DFT results

Q: What does LAK give for Cu₃Ga₈Lu₃ (Immm) (r2SCAN-relaxed structure, a < b < c)?
A: The Sharvin conductance per unit area through the (001) plane is 0.237 ×10¹⁵ S/m², the Sharvin conductance per unit area through the (100) plane is 0.305 ×10¹⁵ S/m², the Sharvin conductance per unit area through the (010) plane is 0.319 ×10¹⁵ S/m², the Sharvin conductance per unit area through the (110) plane is 0.305 ×10¹⁵ S/m², the Sharvin conductance per unit area through the (101) plane is 0.299 ×10¹⁵ S/m² and the Sharvin conductance per unit area through the (011) plane is 0.310 ×10¹⁵ S/m².

Q: What does TASK give for Ga-site Si near the a-HfO₂/a-InGa₃Zn₂O₈ interface (depth in a-InGa₃Zn₂O₈ = 3.0 Å, relative to interface 1) (remark: one site in one model; shallow levels aren't counted)?
A: The stable defect charge from VBM to CBM of amorphous InGa₃Zn₂O₈ is 1 e.